Simulation summary

| crystal | space group | method | theoretical density [g/cm3] | average distance from each atom to its closest neighbor [Å] | cell length a [Å] | unit-cell edge length b [Å] | c lattice constant [Å] | average distance d_avg from Se to the 2 nearest atoms [Å] |
|---|---|---|---|---|---|---|---|---|
| Ga2In2TeSe3 | #42 | GGA-PBEsol | 5.932 | 2.651 | 6.370 | 11.43 | 11.29 | 2.441 |